Computed values

surface decomposition of CH3CC* to CH2CC* + H* on the Si termination of tetragonal-phase MoSi2(112) / harmonic transition-state theory on optB88-vdW//rev-vdW-DF2 (remark: the same calculation in rev-vdW-DF2 missed its lab check on barriers; the surface itself rearranges) / log10 of the forward rate coefficient in s⁻¹ at 200 °C: -3.8 / log10 of the forward rate coefficient in s⁻¹ at 300 °C: -0.8 / log10 of the forward rate coefficient in s⁻¹ at 400 °C: 1.2 / log10 of the reverse rate constant in s⁻¹ at 300 °C, per site at unit coverages: 2.1